Simulation summary

PBE predicts that rhombohedral PbSnS3 in R3m ((0001) biaxial strain, ε = +1.6%) (remark: doubtful: the average over energy may be far from the value at the Fermi level itself, and can even change the other way) has a density of states within about 0.2 eV of the Fermi level of 0.168 states/eV per atom.
RPBE gives cubic La2RuAlO6 in Fm-3m a density of states within about 0.2 eV of the Fermi level of 0.409 states/eV per atom, a spin polarisation near the Fermi level of -32.74 % and a largest spin moment on one atom of 0.446 μB.
PBEsol predicts that tetragonal TaRuCo2 in P4/mmm has a density of states within about 0.2 eV of the Fermi level of 1.028 states/eV per atom, a mean Fermi velocity of 3.263 10⁵ m/s, a shear modulus (Hill average) of 140.4 GPa, a Young's modulus (Hill average) of 361.5 GPa, an elastic constant C11 of 403.9 GPa and an elastic constant C12 of 257.2 GPa.
LDA gives trigonal MoSi3C4 in P3m1 (+3% [11-20]/[1-100] shear strain) a density of states within about 0.2 eV of the Fermi level of 0.265 states/eV per atom.
PBEsol gives monoclinic Sr2ZrRuO6 in C2/m a density of states within about 0.2 eV of the Fermi level of 0.258 states/eV per atom, a spin polarisation near the Fermi level of -94.78 % and a largest spin moment on one atom of 1.063 μB.
PBEsol predicts that rhombohedral CoV2RuO6 in R3 has a density of states within about 0.2 eV of the Fermi level of 0.510 states/eV per atom, a spin polarisation near the Fermi level of 98.44 % and a largest spin moment on one atom of 0.998 μB.
PW91 gives rhombohedral CuTlO2 in R-3m (using the NaTlO2 cell parameters) a density of states within about 0.2 eV of the Fermi level of 0.630 states/eV per atom and a mean Fermi velocity of 2.210 10⁵ m/s.
LDA predicts that AgAsO2 in P4mm (on the lattice of AgSbO2) (remark: doubtful) has a density of states within about 0.2 eV of the Fermi level of 0.178 states/eV per atom.